DFT results

zinc substituting for aluminum near the interface of amorphous Al2O3 on amorphous InGaZnO4, 5.0 Å into the amorphous Al2O3 from interface 1, at a site bonded to 5 O / HSE (remark: one site in one model; this method missed its lab check) / isotropic O-17 hyperfine coupling of the atom with the most spin (charge state +1) -22.2 MHz
O interstitial (O_i) near the interface, o-Hf0.5Zr0.5O2(100) on a-SiO2, 3.0 Å into the orthorhombic Hf0.5Zr0.5O2 from interface 2, bonded to 1 Hf + 2 Zr at charge +1, bonded to 1 Hf + 2 Zr at charge -2 / HSE (remark: one site in one model; the defect moves or rebonds away from this site; its depth differs with its charge; this method missed its lab check) / isotropic O-17 hyperfine coupling of the atom with the most spin (charge state -1) -62.0 MHz
extra O atom at an interstitial site near the amorphous Al2O3/amorphous InGaZn4O7 interface, 4.4 Å into the amorphous Al2O3 from interface 1, bonded to 3 Al at charge +2, bonded to 4 Al at charge -2 / HSE (remark: one site in one model; this method missed its lab check) / isotropic O-17 hyperfine coupling of the atom with the most spin (charge state -1) -50.3 MHz
a Si dangling bond (backed by two C and one N) with added O near the interface of nitrided SiO2 on 4H-SiC(11-20), 0.7 Å into the 4H-SiC from interface 2 / HSE (remark: one site in one model; this method missed its lab check) / isotropic O-17 hyperfine coupling of the atom with the most spin (charge state 0) -34.9 MHz